Calculated properties

1. monoclinic hafnium(IV) oxide [No. 14], C-F pair (C(O)–F(O)): DFT-HSE06 (remark: C_O–F_O(+5) may not be converged) metastable E(+6/+5) - E_VBM 1.34 eV, metastable E_CBM - E(+6/+5) 4.35 eV